compound & space group & functional & atomic volume [Å³/atom] \\
\hline
KCuPu$_{2}$Cl$_{8}$ & P$\bar{1}$ & r²SCAN+rVV10 & 27.0 \\